compound	symmetry	method	remark	enthalpy of mixing ΔH_mix from the I4/m end members Pb₄CdTe₅ and Pb₄CdSe₅ [meV atom⁻¹]
Pb₄CdTeSe₄	I4/m, #87	GFN1-xTB (tight binding)	doubtful: the cell and its end members may not have kept one structure	3.856
Pb₄CdTe₃Se₂	C2/m, #12	PET-MAD-S 1.6 (machine-learned potential)	doubtful: the cell and its end members may not have kept one structure	15.99